Computed values

| Compound | Space group | System | Method | Remark | Result |
|---|---|---|---|---|---|
| monoclinic HfO2 | P21/c | Mg on Hf's site, charge +1, 1 unpaired electron, no free-carrier scattering, averaged over directions | PBEsol (partly with r2SCAN force constants) + T-matrix and Boltzmann transport | the same calculation in r2SCAN missed its lab check on dopants that give free carriers; the defect's scattering is probably a little low; leaves out scattering by the defect's spin or reorientation; the host's anharmonic force constants fit less well than usual; rough, as a distortion around the defect is nearly unstable | lattice thermal conductivity at 300 K for a defect concentration of 1 × 10¹⁷ cm⁻³ 13.1 W/m·K; lattice component of the thermal conductivity at 300 K with 1 × 10¹⁸ defects per cm³ 13.0 W/m·K; lattice heat conductivity for 1 × 10¹⁹ defects per cubic centimeter at 300 K 12.0 W/m·K; phononic thermal conductivity at 300 K with 1 × 10²⁰ defects per cubic centimeter 8.04 W/m·K; 300 K lattice thermal conductivity at a defect density of 1E21 cm-3 3.44 W/m·K |
| α-quartz silica | No. 154 | nearest-neighbor Sn(Si)–Al(Si) pair, net spin moment: 0 μB for charge -1, 1 μB for charge -2 | DFT (r2SCAN) | the same atoms are lower as another defect; the pair isn't bound at some charges; such values missed their lab check | relaxation energy in charge state -1, from the equilibrium geometry of charge state -2 1.92 eV; Huang–Rhys S of the final charge state -1 after a vertical transition at the geometry of charge state -2 82; energy of the effective phonon mode at charge -1, 1D configuration coordinate for the -1/-2 transition 20 meV; energy of the effective phonon mode at charge -2, 1D configuration coordinate for the -1/-2 transition 25 meV; luminescence band width at 0 K for capture of a hole by the defect with charge -2 0.63 eV |